{"compound": "Fe5 Pt1 Rh6", "space_group": "Cmmm", "method": "DFT (r2SCAN)", "g(E_F) [per eV per atom]": 0.50}
{"compound": "Au1 Cu2 Zn2", "space_group": "P4/mbm", "method": "DFT (r2SCAN)", "g(E_F) [per eV per atom]": 0.25}
{"compound": "As3 Sb1", "space_group": "R3m", "method": "r²SCAN+rVV10", "g(E_F) [per eV per atom]": 0.091}
{"compound": "Ir1 Mn1 P1", "space_group": "Pnma", "method": "DFT (r2SCAN)", "g(E_F) [per eV per atom]": 0.41}
{"compound": "LaZn", "space_group": "Pnma", "method": "DFT (r2SCAN)", "g(E_F) [per eV per atom]": 0.59}
{"compound": "barium hexaboride", "space_group": "Pm-3m", "method": "DFT (r2SCAN)", "g(E_F) [per eV per atom]": 0.010}
{"compound": "Ta3Ru4Ge", "space_group": "Pmmm", "method": "DFT (r2SCAN)", "g(E_F) [per eV per atom]": 0.66}
{"compound": "Ag6 Ga1 Sr2 Zn1", "space_group": "C2/m", "method": "DFT (r2SCAN)", "g(E_F) [per eV per atom]": 0.41}
{"compound": "Ti2Pd3Cu4", "space_group": "C2/m", "method": "DFT (r2SCAN)", "g(E_F) [per eV per atom]": 0.38}
{"compound": "Hg2 Na1", "space_group": "P6/mmm", "method": "DFT (r2SCAN)", "g(E_F) [per eV per atom]": 0.32}
{"compound": "Sc3MnC3", "space_group": "Cmcm", "method": "DFT (r2SCAN)", "g(E_F) [per eV per atom]": 0.56}
{"compound": "Ba2Ag4Ga3Sn", "space_group": "P-4m2", "method": "DFT (r2SCAN)", "g(E_F) [per eV per atom]": 0.58}